Zr2ZnIn [P4/mmm, No. 123] was studied in HSE, where its volume per atom equals 20 Å^3/atom. Nb2WSi6 [C222, No. 21] was studied in OFR2, where its N(E) within ~0.2 eV of E_F equals 0.295 states/eV per atom. La2Rh [R-3m, No. 166] (-1.6% biaxial strain parallel to (0001)) was studied in GGA-PBEsol (remark: without LO-TO splitting), where its highest-frequency Γ mode without LO–TO splitting equals 131 1/cm. Rb2CaThO4 [P2/m] (+1.2% biaxial strain in the (010) plane) was studied in HISS, where its calculated energy band gap equals 5.3 eV. ZrZnGa2 [P4/mmm] was studied in HSE, where its calculated energy band gap equals 0.0 eV. Within GGA-PBEsol, RuGa2Al6 [P-62m, No. 189] is found to have a bulk modulus B_0 of 98 GPa. Ti6GaSb [Pm-3, No. 200] was studied in GGA-PBEsol, where its formation energy per atom equals -0.4 eV per atom. Within rev-vdW-DF2, MgZn5CdSe7 [Cm, No. 8] is found to have a m_e* of 0.09 m_e. Within MACE-MPA-0 (machine-learned potential), Cd3InGa2Sb3S3 [Cm, No. 8] is found to have a transverse sound velocity v_t of the polycrystalline aggregate of 1.897 km s⁻¹ and a Debye temperature Θ_D from the average sound velocity of 205.8 K. Within GW (G0W0@r²SCAN), SrBr3 [P-1, No. 2] is found to have a calculated energy band gap of 3.8 eV. Hf4RhPd [P4/mmm, No. 123] was studied in PET-MAD-S 1.6 (machine-learned potential) (remark: without LO-TO splitting), where its highest-frequency Γ mode without LO–TO splitting equals 163 1/cm. Within r²SCAN, LuAlSi2O7 [C2, No. 5] is found to have a one-third of the trace of the high-frequency dielectric tensor of 3.083 and a direction-averaged n(0) of 1.756. La7Al [Fm-3m, No. 225] was studied in SevenNet-0 (machine-learned potential), where its formation energy per atom equals -0.1 eV per atom. Within r²SCAN, Na2CsNbO4 [I-42m, No. 121] (-3% biaxial strain parallel to (001)) is found to have a volume per atom of 17 Å^3/atom. rhombohedral BTO was studied in r²SCAN, where its VRH shear modulus G equals 57.08 GPa, its Young's modulus (Voigt–Reuss–Hill average) equals 147.4 GPa, its stiffness matrix element C11 equals 266.0 GPa, its stiffness matrix element C12 equals 74.37 GPa and its stiffness matrix element C13 equals 34.27 GPa. Experimentally, BaTiO3 (P4mm) has a Young's modulus of 110 GPa. Experimentally, BaTiO3 (tetragonal, P4mm) has a shear modulus of 67 GPa (polycrystal, 293 K, isotropic average from single-crystal data). Pt3In2Te2 [R-3m, No. 166] was studied in vdW-DF3-opt1, where its N(E) within ~0.2 eV of E_F equals 0.395 states/eV per atom. VSnS2Te2 [P3m1, No. 156] was studied in r²SCAN (remark: doubtful: it includes the strain energy of another functional's geometry), where its formation energy per atom equals -0.5 eV per atom. Within EAM (force field), ZrCuAg [P4/nmm, No. 129] is found to have a stiffness matrix element C44 of 48.08 GPa, a ν (Hill average) of 0.369, a longitudinal sound velocity v_l (polycrystalline) of 3.829 km s⁻¹, a transverse sound velocity v_t of the polycrystalline aggregate of 1.744 km s⁻¹ and a Debye temperature Θ_D from the average sound velocity of 226.4 K. Within GGA-PBEsol, tungsten(VI) oxide [P-421m, No. 113] (-0.75% biaxial strain parallel to (001)) (remark: doubtful: the cell's symmetry or starting geometry may have kept it from a lower structure) is found to have a c of 3.932 angstrom, a ρ_calc of 6.928 g/cm³, an average distance from each atom to its closest neighbor of 1.825 angstrom, a smallest first-neighbour distance of tungsten of 1.755 angstrom, a distance from W to its farthest first-shell neighbor of 2.178 angstrom and an ε_zz (z normal to the (001) plane) of 1.476 %. Experiment gives unstrained WO3 (monoclinic, P21/c) a density of 7.2 g/cm³. Within r²SCAN, Sr2FeO2F2 [I4/mmm, No. 139] (-3.6% [110] uniaxial strain, lateral dimensions fixed) is found to have a magnetic moment per atom of 0.5 μB/atom. Within GGA-PBEsol, Fr2RbBiH2F4 [I4/mmm, No. 139] is found to have a lowest optical phonon frequency at Γ (imaginary shown as negative) of -149.9 1/cm, a one-third of the trace of the high-frequency dielectric tensor of 3.157, a direction-averaged n(0) of 1.777 and an optical anisotropy Δn (n_e − n_o) of 0.243. Ge4TeSeS4 [P1] was studied in GGA-PBEsol (remark: doubtful: the cell and its end members may not have kept one structure), where its ΔH_mix relative to Ge2TeS2 (Cc) and Ge2SeS2 (Cc) equals 2.420 meV/atom. Cd5SeTe4 [R3m] (-3% biaxial strain in the (0001) plane, other dimensions held) was studied in r²SCAN, where its energy relative to the unstrained structure equals 19.64 meV/atom and its average in-plane normal stress (+ tensile, − compressive) equals -3.298 GPa. MgZnCd2Te4 [Cm, No. 8] was studied in revPBE0, where its bulk modulus B_0 equals 38 GPa.